Calculated properties

Compound & Symmetry & Functional & Result \\
\hline
Cs3RbGa4S8 & No. 5 & DFT (r2SCAN) & mean distance from Cs to its 8 nearest neighbours 3.702 Å; mean distance from Rb to its 8 nearest neighbours 3.667 Å \\
CsKPdBr4 & No. 47 & DFT (PBE) & mean distance from Cs to its 8 nearest neighbours 3.728 Å \\
Cs3RbBa4I12 & Pm & DFT (PBEsol) & mean distance from Cs to its 8 nearest neighbours 3.907 Å; mean distance from Rb to its 8 nearest neighbours 3.822 Å \\